DFT results

| Formula | Space group | System | Method | Computed energy band gap [eV] |
|---|---|---|---|---|
| MgBi2O4 | C2/m, No. 12 | - | LC-ωPBE | 7.9 |
| cubic perovskite SrSiO3 | - | -2.4% [110] uniaxial strain | RS-DDH | 5.5 |
| ScAl3N4 | Amm2, No. 38 | 10 GPa | rev-vdW-DF2 | 2.8 |
| In4BiSb3 | I4mm, No. 107 | 1 GPa | sX-LDA | 0.0 |